DFT results

Q: What does PBEsol give for KAg2SbCl6 (No. 148)?
A: The shear modulus (Hill average) is 5.47 GPa, the Young's modulus (Hill average) is 14.63 GPa, the elastic constant C11 is 28.05 GPa, the elastic constant C12 is 14.76 GPa and the elastic constant C13 is 9.73 GPa.